Simulation summary

When CaIn2SnO6 in R-3 is calculated with r2SCAN (remark: doubtful), the hole effective mass (harmonic mean over directions) is 1.799 mₑ.

We ran HSE06 on Ba₂NbIrO₆ in Fm-3m (remark: doubtful) and found that its hole effective mass (harmonic mean over directions) is 1.670 mₑ.